Calculated properties

According to PBEsol+DMFT, Nb2MoVS8 (Pmm2) has a maximum dynamically screened moment of a d shell in the paramagnetic state of 0.747 μB and a largest instantaneous d-shell magnetic moment of 1.895 μB.